First-principles data

Within r2SCAN, Reuss's bound at 300 K, Mg2GeO4 (space group Fd-3m, #227) is found to have a B_R (300 K, r2SCAN) of 169.7 GPa. In experiments on it, the bulk modulus is 179 GPa (spinel, single crystal, 298 K, adiabatic).
Ba3Cr2MoO9 (space group P63/mmc) was studied in r2SCAN, Reuss's bound at 300 K, where its B_R (300 K, r2SCAN) equals 133.2 GPa.
ordered GaSb0.25As0.75 (space group P-43m, #215) was studied in r2SCAN, Reuss's bound at 300 K, where its B_R (300 K, r2SCAN) equals 64.3 GPa.
Within r2SCAN, Reuss's bound at 300 K, CaAs2O6 (space group P-31m, #162) is found to have a B_R (300 K, r2SCAN) of 115.9 GPa.